We ran r2SCAN on FeNiPt2 (space group #65) and found that its absolute value of the spin moment μS at the Fe site (SOC included) is 3.38 Bohr magnetons, its absolute value of the spin moment μS at the Ni site (SOC included) is 0.97 Bohr magnetons, its absolute value of the spin moment μS at the Pt site (SOC included) is 0.42 Bohr magnetons and its net spin moment with SOC is 4.99 μB per formula unit.